Calculations on KCaMnCl6 (C2/c) with r²SCAN+U+rVV10 yield a modulus of the calcium nuclear quadrupole coupling e²Qq/h of 1.90 MHz, a Ca NQR frequency ν_NQR (highest line) of 0.404 MHz, a principal EFG component Vzz at the Mn site of -5.00 ×10²¹ V/m², an electric field gradient asymmetry η at the manganese nucleus of 0.07, a modulus of the manganese nuclear quadrupole coupling e²Qq/h of 39.9 MHz and a Mn NQR frequency ν_NQR (highest line) of 12.0 MHz.
With r²SCAN, we obtain for barium cadmium tantalate (P-3m1) a bulk modulus of 146 GPa.
Calculations on Rb2AcBiSe4 (P2/m) with r²SCAN+rVV10 shifted to the HSE06 gap yield a computed offset of the absorption onset above the band gap of 0.32 eV, an absorption threshold for vertical transitions at α = 10 μm⁻¹ of 2.95 eV, a 589 nm absorption coefficient due to k-conserving transitions of 0.00 per μm and an ideal PCE at 0.5 μm absorber thickness (direct transitions only) of 8.9 %.
With r²SCAN+rVV10, we obtain for Tl3AlCl6 (Cmc21) an energy offset between the first and second valence bands of 0.00 eV.
Calculations on Ti5Sn (Cmmm) with r²SCAN yield a (ρλ)_max (worst transport axis) of 50.4 ×10⁻¹⁶ Ω m².
With r²SCAN+rVV10, we obtain for Tl2CeS3 (C2/m) a formation energy from the elements of -1.25 eV per atom.
Calculations on Y2NbCo2 (Immm) with r²SCAN yield a G-modulus of 32.6 GPa, an elastic modulus of 87.5 GPa, a Poisson's ratio of 0.34, a ρ_calc of 6.63 g cm⁻³, a bulk modulus of 91.9 GPa and a universal anisotropy of 1.4.
Calculations on BaSrGdNbO6 (P-1) with r²SCAN yield an electron mass 3° off the [110] direction of 0.56 mₑ, an electron effective mass me* at 3° from c of 0.84 mₑ and an effective mass of electrons in the [1−10] direction of 2.2 mₑ.